First-principles data

bare TiN(100) versus amorphous Al2O3 with 7.2 OH per nm², initial uptake of bis(ethylbenzene)molybdenum after the inhibitor aniline (100 Pa; a layer with a one-molecule gap in each cell wherever it stays), p_precursor = 10 Pa / transition-state theory on rev-vdW-DF2//r²SCAN+rVV10 (no better than guessing on published processes) (remark: this method missed its lab check on sticking probabilities; first steps on ideal surfaces, not a film's selectivity; one patch of a glass that a learned potential made; the slab has a lower form; this approach missed its lab check on selectivity; uptake on TiN(100) is rough) / base-10 logarithm of the TiN(100)-to-Al2O3 uptake rate ratio at 150 °C -4.3